First-principles data

Formula, Space group, System, Theory, Room-temperature resistivity [uOhm cm], experiment
C54 NbSi₂, -, -, DFT (PBEsol), 25.4, NbSi2 (phase not stated): resistivity = 50.4 μΩ cm (bulk cast sputtering target)
phi-AgIn2, I4/mcm, at 2 GPa, DFT (PBEsol), 9.0, -
W, Im-3m, -, DFT (PBEsol), 5.2, "resistivity = 5.65 μΩ cm (bcc, 293 K)"
B2 TaW, -, superlattice with 1/1 periodicity, DFT (PBEsol), 5.8, -